formula, space group, system, theory, remark, calculated band-gap energy [eV]
RbGa3, I-4m2, +1.2% biaxial strain in the (100) plane, HSE06@PBE, "doubtful: the step to a band edge, which was taken from another method's bands, may not hold here", 0.37